First-principles data

When the gas-phase dissociation Mo(acac)⁺ → Mo⁺ + acac (acac: acetylacetonato) is calculated with ωB97M-V//ωB97X-D3(BJ) (remark: not checked against measurements), the reaction energy for dissociation at 0 K is 4.74 eV.
We ran ωB97M-V//ωB97X-D3(BJ) on the gas-phase dissociation BCl(PH3)⁺ → B(PH3) + Cl⁺ (remark: not checked against measurements; a ground state's spin is unsure) and found that its reaction energy for dissociation at 0 K is 10.85 eV.
We ran ωB97M-V//ωB97X-D3(BJ) on the gas-phase dissociation nBuOH⁺ (rearranged) → nBu + OH⁺ (parent molecule: 1-butanol) (remark: not checked against measurements) and found that its reaction energy for dissociation at 0 K is 7.54 eV.
When the gas-phase dissociation Ru(CO)4(NMe3)⁺ → Ru(CO)4⁺ + NMe3 is calculated with ωB97M-V//ωB97X-D3(BJ) (remark: not checked against measurements; far from the other functionals), the reaction energy for dissociation at 0 K is 1.66 eV.
When the gas-phase dissociation HiPr-amd⁺ → (CH3)2CHNC(CH3)NH⁺ (rearranged) + iPr (parent molecule: N,N'-diisopropylacetamidine) is calculated with ωB97M-V//ωB97X-D3(BJ) (remark: not checked against measurements), the reaction energy for dissociation at 0 K is 1.41 eV.
When the gas-phase dissociation Ni(iPr-amd)⁻ (rearranged) → Ni⁻ + iPr-amd (iPr-amd: N,N'-diisopropylacetamidinato) is calculated with ωB97M-V//ωB97X-D3(BJ) (remark: not checked against measurements; spin-contaminated; lacks the spin-orbit correction), the reaction energy for dissociation at 0 K is 2.71 eV.
When the gas-phase dissociation Al(AsH3)⁺ → Al + AsH3⁺ is calculated with ωB97M-V//ωB97X-D3(BJ) (remark: not checked against measurements), the reaction energy for dissociation at 0 K is 4.69 eV.
We ran ωB97M-V//ωB97X-D3(BJ) on the gas-phase dissociation SiCl2(NMe3)⁻ (in loosely held pieces) → SiCl(NMe3) + Cl⁻ (remark: not checked against measurements) and found that its reaction energy for dissociation at 0 K is 1.04 eV.
We ran ωB97M-V//ωB97X-D3(BJ) on the gas-phase dissociation Ta(NtBu)(NEtMe)⁺ (rearranged) → Ta(NtBu) + NEtMe⁺ (rearranged) (remark: not checked against measurements) and found that its reaction energy for dissociation at 0 K is 2.98 eV.
When the gas-phase dissociation 1,3-C4F6⁻ → C2F3⁻ + C2F3 (parent molecule: hexafluoro-1,3-butadiene) is calculated with ωB97M-V//ωB97X-D3(BJ) (remark: not checked against measurements), the reaction energy for dissociation at 0 K is 3.37 eV.
We ran ωB97M-V//ωB97X-D3(BJ) on the gas-phase O-loss channel [AlOF]⁺ → [AlF]⁺ + O (remark: not checked against measurements) and found that its reaction energy for dissociation at 0 K is 3.53 eV.
We ran ωB97M-V//ωB97X-D3(BJ) on the gas-phase Cl-loss channel [GeCl2(OH)2]⁺ → [GeCl(OH)2]⁺ + Cl (remark: not checked against measurements) and found that its reaction energy for dissociation at 0 K is 0.80 eV.
When the gas-phase dissociation CrOF2⁻ → CrOF + F⁻ is calculated with ωB97M-V//ωB97X-D3(BJ) (remark: not checked against measurements), the reaction energy for dissociation at 0 K is 3.99 eV.
When the gas-phase dissociation AlMe(OSiH3)⁺ → AlMe⁺ + SiH3O is calculated with ωB97M-V//ωB97X-D3(BJ) (remark: not checked against measurements), the reaction energy for dissociation at 0 K is 5.41 eV.
When the gas-phase dissociation of the loosely bound Co(CO)(NO)(OH2)⁻ complex into Co(CO)(NO)⁻ and H2O is calculated with ωB97M-V//ωB97X-D3(BJ) (remark: not checked against measurements; spin-contaminated), the reaction energy for dissociation at 0 K is 0.36 eV.
We ran ωB97M-V//ωB97X-D3(BJ) on the gas-phase dissociation GaCl(NH2)⁺ → GaCl⁺ + NH2 (remark: not checked against measurements) and found that its reaction energy for dissociation at 0 K is 3.80 eV.
When the gas-phase dissociation SnCl4(thf)⁻ (in loosely held pieces) → SnCl3(thf) + Cl⁻ (thf: tetrahydrofuran) is calculated with ωB97M-V//ωB97X-D3(BJ) (remark: not checked against measurements), the reaction energy for dissociation at 0 K is 2.05 eV.
When the gas-phase dissociation GeMeBr⁻ → GeMe⁻ + Br is calculated with ωB97M-V//ωB97X-D3(BJ) (remark: not checked against measurements), the reaction energy for dissociation at 0 K is 3.88 eV.
When the gas-phase dissociation ZnMe(SiCl3)⁺ → Zn(SiCl3)⁺ + CH3 is calculated with ωB97M-V//ωB97X-D3(BJ) (remark: not checked against measurements), the reaction energy for dissociation at 0 K is 1.32 eV.
When the gas-phase dissociation GaF3(C2H4)⁺ (in loosely held pieces) → GaF3 + C2H4⁺ is calculated with ωB97M-V//ωB97X-D3(BJ) (remark: not checked against measurements), the reaction energy for dissociation at 0 K is 0.49 eV.
When the dissociation of gaseous GeCl(OH)⁻ into GeCl⁻ and OH is calculated with ωB97M-V//ωB97X-D3(BJ) (remark: not checked against measurements), the reaction energy for dissociation at 0 K is 3.96 eV.
We ran ωB97M-V//ωB97X-D3(BJ) on the gas-phase dissociation Ni(OH)(Me-amd)⁻ → Ni(Me-amd) + OH⁻ (Me-amd: N,N'-dimethylacetamidinato) (remark: not checked against measurements; the double hybrid and the other functionals disagree) and found that its reaction energy for dissociation at 0 K is 3.04 eV.
We ran ωB97M-V//ωB97X-D3(BJ) on the gas-phase dissociation TaCl3(OiPr)⁺ → TaCl3⁺ + OiPr (remark: not checked against measurements) and found that its reaction energy for dissociation at 0 K is 5.90 eV.
When the gas-phase dissociation SiCpH2⁺ → SiCpH + H⁺ is calculated with ωB97M-V//ωB97X-D3(BJ) (remark: not checked against measurements), the reaction energy for dissociation at 0 K is 9.50 eV.
We ran ωB97M-V//ωB97X-D3(BJ) on the WSCl2⁻ + Cl dissociation channel of isolated WSCl3⁻ (remark: not checked against measurements; a ground state's spin is unsure) and found that its reaction energy for dissociation at 0 K is 4.29 eV.
When the gas-phase dissociation Hf(CH2tBu)Cl3⁺ (rearranged) → HfCl3⁺ + CH2tBu is calculated with ωB97M-V//ωB97X-D3(BJ) (remark: not checked against measurements), the reaction energy for dissociation at 0 K is 2.28 eV.
We ran ωB97M-V//ωB97X-D3(BJ) on the gas-phase dissociation Al(vinyl)⁺ → Al⁺ + C2H3 (remark: not checked against measurements) and found that its reaction energy for dissociation at 0 K is 1.34 eV.
We ran ωB97M-V//ωB97X-D3(BJ) on the gas-phase dissociation SiHMe2Cl⁺ → SiMe2Cl + H⁺ (remark: not checked against measurements) and found that its reaction energy for dissociation at 0 K is 7.38 eV.
We ran ωB97M-V//ωB97X-D3(BJ) on the gas-phase dissociation TeMe(SiH3)⁻ (in loosely held pieces) → TeMe + SiH3⁻ (remark: not checked against measurements) and found that its reaction energy for dissociation at 0 K is 1.35 eV.
When the gas-phase dissociation BHCl⁻ → BH + Cl⁻ is calculated with ωB97M-V//ωB97X-D3(BJ) (remark: not checked against measurements), the reaction energy for dissociation at 0 K is 1.54 eV.
We ran ωB97M-V//ωB97X-D3(BJ) on the gas-phase dissociation MoHCl⁻ → MoH⁻ + Cl (remark: not checked against measurements; a ground state's spin is unsure) and found that its reaction energy for dissociation at 0 K is 5.18 eV.
When the gas-phase dissociation Ru(C2Me2)(CO)4⁺ → Ru(CO)4⁺ + MeC≡CMe (C2Me2: 2-butyne) is calculated with ωB97M-V//ωB97X-D3(BJ) (remark: not checked against measurements; far from the other functionals), the reaction energy for dissociation at 0 K is 1.24 eV.